{"formula": "germanium selenide", "case": "Tl_Ge defect in a sheet, 12.5% Tl doping", "xc": "PBEsol", "out-of-plane distance between the outermost atoms [Å]": 3.343, "average bond length at the dopant site (3 nearest neighbors) [Å]": 3.053, "ΔA_atom/A_atom [%]": -0.016}
{"formula": "monoclinic H₄MgCdO₄", "sg": "C2/m", "case": "sheet, N = 2 layers", "xc": "r²SCAN+D3(BJ)", "out-of-plane distance between the outermost atoms [Å]": 8.743, "average interlayer distance d [Å]": 4.598}
{"formula": "Zr₈S₈Te₅Se₃", "case": "sheet", "xc": "PBEsol", "remark": "doubtful: the k-mesh, or the interpolation on it, may be too coarse", "out-of-plane distance between the outermost atoms [Å]": 3.353, "unit-cell parameter a [Å]": 12.86, "b lattice parameter [Å]": 14.76}
{"formula": "Pb₃Si₂C₃", "case": "neutral V_C defect (site 2 of 3) in a sheet, supercell of 32 atoms", "xc": "PBE", "out-of-plane distance between the outermost atoms [Å]": 12.11, "average outward relaxation of the first-neighbor shell around the defect [Å]": 0.271, "maximum host-atom displacement [Å]": 0.271}
{"formula": "HfSeTe", "case": "neutral Te vacancy in a sheet, under +4.8% of biaxial strain in its plane, 36-atom cell", "xc": "PBE", "out-of-plane distance between the outermost atoms [Å]": 3.398, "average outward relaxation of the first-neighbor shell around the defect [Å]": 0.425, "maximum host-atom displacement [Å]": 0.446}
{"formula": "InSbTe₃", "case": "neutral V_Te defect (next to 2 In and 1 Sb) in a sheet, supercell of 20 atoms", "xc": "PBEsol", "out-of-plane distance between the outermost atoms [Å]": 7.232, "average outward relaxation of the first-neighbor shell around the defect [Å]": 0.147, "maximum host-atom displacement [Å]": 0.269}
{"formula": "CaMg₂Sb₂", "case": "(0001) film, ~8 Å thick, outermost Mg replaced by Zn", "xc": "PBEsol", "remark": "doubtful", "out-of-plane distance between the outermost atoms [Å]": 4.049}
{"formula": "strontium hydride", "case": "(001) film, ~14 Å thick, outermost H replaced by Cl", "xc": "PBEsol", "out-of-plane distance between the outermost atoms [Å]": 14.46, "nearest-neighbour distance from a substitution site to the rest of the slab [Å]": 2.797}
{"formula": "GeBi2Te4", "case": "neutral Bi vacancy (site 1 of 2) in a sheet, under +1% of biaxial strain in its plane, 28-atom cell", "xc": "PBEsol", "out-of-plane distance between the outermost atoms [Å]": 10.90, "average outward relaxation of the first-neighbor shell around the defect [Å]": -0.063, "maximum host-atom displacement [Å]": 0.433}
{"formula": "molybdenum ditelluride", "case": "Bi_Mo defect in a sheet, 12.5% Bi doping", "xc": "PBEsol", "out-of-plane distance between the outermost atoms [Å]": 4.362, "average bond length at the dopant site (8 nearest neighbors) [Å]": 3.081, "ΔA_atom/A_atom [%]": 3.185}
{"formula": "Bi3SbS6", "case": "neutral Bi vacancy (site 3 of 3) in a sheet, 30-atom cell", "xc": "PBE", "out-of-plane distance between the outermost atoms [Å]": 5.600, "average outward relaxation of the first-neighbor shell around the defect [Å]": 0.351, "maximum host-atom displacement [Å]": 0.612}
{"formula": "BiSbSeTe₂", "case": "neutral V_Sb defect in a sheet, supercell of 20 atoms", "xc": "PBE", "remark": "doubtful: the cell, or its vacuum, may be too small for this result", "out-of-plane distance between the outermost atoms [Å]": 7.540, "average outward relaxation of the first-neighbor shell around the defect [Å]": 0.289, "maximum host-atom displacement [Å]": 0.870}
{"formula": "Hf2Au", "case": "(110) film, about 9 Å thick, with Cd for the outermost Au", "xc": "PBEsol", "remark": "doubtful", "out-of-plane distance between the outermost atoms [Å]": 8.108}
{"formula": "manganese(II) bromide", "case": "Li_Mn defect in a sheet, 25% Li doping", "xc": "PBE", "out-of-plane distance between the outermost atoms [Å]": 3.167, "average bond length at the dopant site (6 nearest neighbors) [Å]": 2.709, "ΔA_atom/A_atom [%]": -2.763}
{"formula": "LiOH", "sg": "P4/nmm", "case": "sheet, 1 layer", "xc": "rev-vdW-DF2", "out-of-plane distance between the outermost atoms [Å]": 3.642, "unit-cell parameter a [Å]": 3.546}
{"formula": "NbW₂S₃Se₃", "case": "neutral V_Se defect (next to 3 W) in a sheet, supercell of 27 atoms", "xc": "PBEsol", "out-of-plane distance between the outermost atoms [Å]": 3.464, "average outward relaxation of the first-neighbor shell around the defect [Å]": -0.053, "maximum host-atom displacement [Å]": 0.147}
{"formula": "TiSSe", "case": "Fe substituting for Ti in a sheet, 14.3% Fe", "xc": "PBEsol", "out-of-plane distance between the outermost atoms [Å]": 3.140, "average bond length at the dopant site (6 nearest neighbors) [Å]": 2.358, "ΔA_atom/A_atom [%]": -2.909}
{"formula": "palladium disulfide", "case": "neutral V_Pd defect in a sheet, supercell of 24 atoms", "xc": "r²SCAN", "out-of-plane distance between the outermost atoms [Å]": 1.302, "average outward relaxation of the first-neighbor shell around the defect [Å]": -0.086, "maximum host-atom displacement [Å]": 0.158}
{"formula": "tungsten disulfide", "case": "neutral V_S defect in a sheet, supercell of 36 atoms", "xc": "PBEsol", "out-of-plane distance between the outermost atoms [Å]": 3.251, "average outward relaxation of the first-neighbor shell around the defect [Å]": -0.021, "maximum host-atom displacement [Å]": 0.091}
{"formula": "ZrSn2S6", "case": "P substituting for S (next to 1 Sn and 2 Zr) in a sheet, 8.33% P", "xc": "r²SCAN", "out-of-plane distance between the outermost atoms [Å]": 3.138, "average bond length at the dopant site (3 nearest neighbors) [Å]": 2.622, "ΔA_atom/A_atom [%]": 1.021}
{"formula": "B₆C₃SeS₂", "case": "neutral S_B defect (3-fold site) in a sheet, supercell of 36 atoms", "xc": "PBEsol", "out-of-plane distance between the outermost atoms [Å]": 3.404, "average outward relaxation of the first-neighbor shell around the defect [Å]": 0.105, "maximum host-atom displacement [Å]": 0.109}
{"formula": "germanium telluride", "case": "Ga_Ge defect in a sheet, 12.5% Ga doping", "xc": "PBEsol", "out-of-plane distance between the outermost atoms [Å]": 3.208, "average bond length at the dopant site (5 nearest neighbors) [Å]": 2.914, "ΔA_atom/A_atom [%]": -2.578}
{"formula": "GeSc₂SeTe₃", "case": "neutral V_Ge defect in a sheet, supercell of 28 atoms", "xc": "PBEsol", "out-of-plane distance between the outermost atoms [Å]": 10.55, "average outward relaxation of the first-neighbor shell around the defect [Å]": -0.120, "maximum host-atom displacement [Å]": 0.199}
{"formula": "WSeTe", "case": "neutral V_W defect in a sheet, supercell of 36 atoms", "xc": "PBEsol", "out-of-plane distance between the outermost atoms [Å]": 3.532, "average outward relaxation of the first-neighbor shell around the defect [Å]": -0.055, "maximum host-atom displacement [Å]": 0.088}